| Crystal | System | Functional | Remark | Result |
|---|---|---|---|---|
| gaseous Si(CF3)3 | name: tris(trifluoromethyl)silicon | binary-encounter-Bethe (BEB) theory on G0W0 levels//ωB97X-D3(BJ) | this method missed its lab check | maximum total electron ionization cross section σ_max 17.2 Å² |
| gaseous TiMeCl3 | name: trichloro(methyl)titanium | binary-encounter-Bethe (BEB) theory on G0W0 levels//ωB97X-D3(BJ) | not checked against measurements | maximum total electron ionization cross section σ_max 16.7 Å²; electron energy at which the ionization cross section peaks 71 eV |
| gaseous ZnMe(NMe2) | name: (dimethylamido)(methyl)zinc | binary-encounter-Bethe (BEB) theory on Hartree-Fock orbitals with an ωB97M-V threshold | this method missed its lab check | maximum total electron ionization cross section σ_max 13.9 Å² |
| gaseous CoMe(CO)4 | name: tetracarbonyl(methyl)cobalt | binary-encounter-Bethe (BEB) theory on G0W0 levels//ωB97X-D3(BJ) | not checked against measurements | maximum total electron ionization cross section σ_max 18.8 Å²; electron energy at which the ionization cross section peaks 96 eV |
| gaseous SiOF(OH) | name: fluoro(hydroxo)oxosilicon | binary-encounter-Bethe (BEB) theory on Hartree-Fock orbitals with an ωB97M-V threshold | this method missed its lab check | maximum total electron ionization cross section σ_max 6.46 Å² |
| gaseous PtHMe3 | name: hydridotrimethylplatinum | binary-encounter-Bethe (BEB) theory on G0W0 levels//ωB97X-D3(BJ) | not checked against measurements | maximum total electron ionization cross section σ_max 18.0 Å²; electron energy at which the ionization cross section peaks 70 eV |
| gaseous Mg(SiMe3)2 | name: bis(trimethylsilyl)magnesium | binary-encounter-Bethe (BEB) theory on Hartree-Fock orbitals with an ωB97M-V threshold | this method missed its lab check | maximum total electron ionization cross section σ_max 28.4 Å² |
| gaseous AlCl2(OPh) | name: dichloro(phenoxo)aluminium | binary-encounter-Bethe (BEB) theory on G0W0 levels//ωB97X-D3(BJ) | this method missed its lab check | maximum total electron ionization cross section σ_max 24.2 Å² |